Calculated properties

When antisite silicon on the tantalum sublattice (Si_Ta) in hexagonal tantalum disilicide (TaSi₂) (space group P6₂22, No. 180) is calculated with r2SCAN + dilute-defect thermodynamics with r2SCAN vibrations (remark: not checked against measurements), the log₁₀ of the thermal-equilibrium defect concentration per lattice site at 400 °C at exact stoichiometry is -23.7, the log10 c_eq (per lattice site) at 400 °C, Si-rich by 0.2 at.% is -5.3 and the log10 c_eq (per lattice site) at 400 °C, Ta-rich by 0.2 at.% is -44.7.
When Al on Pd's site paired with interstitial Pd in cubic AlPd (space group P2₁3, No. 198) (most stable configuration found) is calculated with PBEsol + dilute-defect thermodynamics with r2SCAN vibrations (remark: not checked against measurements), the log₁₀ of the thermal-equilibrium defect concentration per lattice site at 400 °C at exact stoichiometry is -25.2, the log10 c_eq (per lattice site) at 400 °C, Al-rich by 0.2 at.% is -21.0 and the log10 c_eq (per lattice site) at 400 °C, Pd-rich by 0.2 at.% is -29.3.
When a native osmium interstitial (Osᵢ) in tetragonal Al₃Os₂ (space group I4/mmm, No. 139) (non-split, open-site interstitial, lowest E_f of those found) is calculated with RPBE + dilute-defect thermodynamics with r2SCAN vibrations (remark: not checked against measurements; uses lower magnetic states in which it wasn't relaxed), the log₁₀ of the thermal-equilibrium defect concentration per lattice site at 400 °C at exact stoichiometry is -46.7, the log10 c_eq (per lattice site) at 400 °C, Al-rich by 0.2 at.% is -51.4 and the log10 c_eq (per lattice site) at 400 °C, Os-rich by 0.2 at.% is -42.0.
We ran r2SCAN + dilute-defect thermodynamics with r2SCAN vibrations on Si on Lu's site in LuSi (space group Cmcm) (remark: not checked against measurements) and found that its log₁₀ of the thermal-equilibrium defect concentration per lattice site at 400 °C at exact stoichiometry is -19.8, its log10 c_eq (per lattice site) at 400 °C, Lu-rich by 0.2 at.% is -45.2 and its log10 c_eq (per lattice site) at 400 °C, Si-rich by 0.2 at.% is -2.7.
We ran RPBE + dilute-defect thermodynamics with r2SCAN vibrations on Cu vacancy in CuAl (space group C2/m) (site of multiplicity 4 and symmetry m, lowest such form found, cell with β = 125°) (remark: the same calculation in r2SCAN missed its lab check on diffusion in compounds) and found that its log₁₀ of the thermal-equilibrium defect concentration per lattice site at 400 °C at exact stoichiometry is -3.0, its log10 c_eq (per lattice site) at 400 °C, Al-rich by 0.2 at.% is -2.7 and its log10 c_eq (per lattice site) at 400 °C, Cu-rich by 0.2 at.% is -3.3.
We ran PBEsol + dilute-defect thermodynamics with r2SCAN vibrations on a native rhodium interstitial (Rhᵢ) in cubic rhodium silicide (RhSi) (space group P2₁3, No. 198) (non-split, open-site interstitial, lowest E_f of those found) (remark: not checked against measurements) and found that its log₁₀ of the thermal-equilibrium defect concentration per lattice site at 400 °C at exact stoichiometry is -28.3, its log10 c_eq (per lattice site) at 400 °C, Rh-rich by 0.2 at.% is -23.0 and its log10 c_eq (per lattice site) at 400 °C, Si-rich by 0.2 at.% is -35.1.
We ran r2SCAN + dilute-defect thermodynamics with r2SCAN vibrations on Al on Re's site in Al6Re (space group Cmcm) (remark: not checked against measurements) and found that its log₁₀ of the thermal-equilibrium defect concentration per lattice site at 400 °C at exact stoichiometry is -10.9, its log10 c_eq (per lattice site) at 400 °C, Al-rich by 0.2 at.% is -2.7 and its log10 c_eq (per lattice site) at 400 °C, Re-rich by 0.2 at.% is -20.6.
When antisite titanium on the aluminum sublattice (Ti_Al) in tetragonal titanium trialuminide (Al₃Ti) (space group I4/mmm, No. 139) (DO22 phase, 4-fold site with -4m2 symmetry) is calculated with RPBE + dilute-defect thermodynamics with r2SCAN vibrations (remark: not checked against measurements), the log₁₀ of the thermal-equilibrium defect concentration per lattice site at 400 °C at exact stoichiometry is -11.7, the log10 c_eq (per lattice site) at 400 °C, Al-rich by 0.2 at.% is -18.0 and the log10 c_eq (per lattice site) at 400 °C, Ti-rich by 0.2 at.% is -5.5.
When an aluminum-site vacancy (V_Al) in orthorhombic Al₃Ni₅ (space group Cmmm, No. 65) (2-fold Wyckoff position with mmm symmetry, in the setting with a < b) is calculated with r2SCAN + dilute-defect thermodynamics with r2SCAN vibrations (remark: this method missed its lab check on diffusion in compounds), the log₁₀ of the thermal-equilibrium defect concentration per lattice site at 400 °C at exact stoichiometry is -11.9, the log10 c_eq (per lattice site) at 400 °C, Al-rich by 0.2 at.% is -12.6 and the log10 c_eq (per lattice site) at 400 °C, Ni-rich by 0.2 at.% is -11.1.
We ran r2SCAN + dilute-defect thermodynamics with r2SCAN vibrations on interstitial Ti in TiSi (space group Pnma) (Ti-Ti dumbbell on Ti's site, lowest such form found) (remark: not checked against measurements; uses lower magnetic states in which it wasn't relaxed) and found that its log₁₀ of the thermal-equilibrium defect concentration per lattice site at 400 °C at exact stoichiometry is -42.2, its log10 c_eq (per lattice site) at 400 °C, Si-rich by 0.2 at.% is -53.4 and its log10 c_eq (per lattice site) at 400 °C, Ti-rich by 0.2 at.% is -31.7.
When Ta on Al's site paired with interstitial Al in tetragonal tantalum trialuminide (Al₃Ta) (space group I4/mmm, No. 139) (lowest-energy configuration found, D0_22 structure) is calculated with PBEsol + dilute-defect thermodynamics with r2SCAN vibrations (remark: not checked against measurements), the log₁₀ of the thermal-equilibrium defect concentration per lattice site at 400 °C at exact stoichiometry is -39.4, the log10 c_eq (per lattice site) at 400 °C, Al-rich by 0.2 at.% is -45.9 and the log10 c_eq (per lattice site) at 400 °C, Ta-rich by 0.2 at.% is -34.4.
We ran r2SCAN + dilute-defect thermodynamics with r2SCAN vibrations on interstitial Al in Al3Nb (space group I4/mmm) (Al-Al dumbbell on Al's site, oriented about ⟨001⟩, D022 structure) (remark: not checked against measurements) and found that its log₁₀ of the thermal-equilibrium defect concentration per lattice site at 400 °C at exact stoichiometry is -26.6, its log10 c_eq (per lattice site) at 400 °C, Al-rich by 0.2 at.% is -23.0 and its log10 c_eq (per lattice site) at 400 °C, Nb-rich by 0.2 at.% is -29.3.
We ran PBEsol + dilute-defect thermodynamics with r2SCAN vibrations on Si vacancy in TiSi2 (space group Fddd) (with a the shortest axis and c the longest) (remark: the same calculation in r2SCAN missed its lab check on diffusion in compounds) and found that its log₁₀ of the thermal-equilibrium defect concentration per lattice site at 400 °C at exact stoichiometry is -18.6, its log10 c_eq (per lattice site) at 400 °C, Si-rich by 0.2 at.% is -23.8 and its log10 c_eq (per lattice site) at 400 °C, Ti-rich by 0.2 at.% is -13.8.
When a silicon-site vacancy (V_Si) in cubic cobalt disilicide (CoSi₂) (space group Fm-3m, No. 225) is calculated with r2SCAN + dilute-defect thermodynamics with r2SCAN vibrations (remark: this method missed its lab check on diffusion in compounds; the vibrations may not be converged with the k-points), the log₁₀ of the thermal-equilibrium defect concentration per lattice site at 400 °C at exact stoichiometry is -17.8, the log10 c_eq (per lattice site) at 400 °C, Co-rich by 0.2 at.% is -15.8 and the log10 c_eq (per lattice site) at 400 °C, Si-rich by 0.2 at.% is -19.1.
When a native aluminum interstitial (Alᵢ) in orthorhombic Al₂Ti (space group Cmmm, No. 65) (Al-Al dumbbell centred on Al site, approx. ⟨001⟩ orientation, setting with a shorter than b) is calculated with PBEsol + dilute-defect thermodynamics with r2SCAN vibrations (remark: not checked against measurements), the log₁₀ of the thermal-equilibrium defect concentration per lattice site at 400 °C at exact stoichiometry is -28.0, the log10 c_eq (per lattice site) at 400 °C, Al-rich by 0.2 at.% is -26.2 and the log10 c_eq (per lattice site) at 400 °C, Ti-rich by 0.2 at.% is -29.8.
We ran r2SCAN + dilute-defect thermodynamics with r2SCAN vibrations on a silicon-site vacancy (V_Si) in tetragonal pentatungsten trisilicide (W₅Si₃) (space group I4/mcm, No. 140) (site of multiplicity 8 and site symmetry m.2m) (remark: this method missed its lab check on diffusion in compounds) and found that its log₁₀ of the thermal-equilibrium defect concentration per lattice site at 400 °C at exact stoichiometry is -12.5, its log10 c_eq (per lattice site) at 400 °C, Si-rich by 0.2 at.% is -16.3 and its log10 c_eq (per lattice site) at 400 °C, W-rich by 0.2 at.% is -11.0.